| compound | case | theory | remark | min(a_pc, b_pc, c_pc) [angstrom] | intermediate pseudocubic lattice constant [angstrom] | max(a_pc, b_pc, c_pc) [angstrom] |
|---|---|---|---|---|---|---|
| Ba/Ta-codoped ZrO2 in the antipolar Pbca phase, 6.25 cation% Ba and 12.5 cation% Ta | stress-free, one quasi-random Zr26Ta4Ba2O64 cell | LDA | not checked against measurements | 5.016 | 5.057 | 5.237 |